DFT results

- tetragonal MgMnSe2 (P-4m2): PBE lattice constant a 4.176 Å, lattice constant c 5.910 Å, density 3.821 g/cm³, mean distance to the nearest neighbour 2.543 Å, shortest distance from Se to its first shell of neighbours 2.527 Å, longest distance from Se to its first shell of neighbours 2.590 Å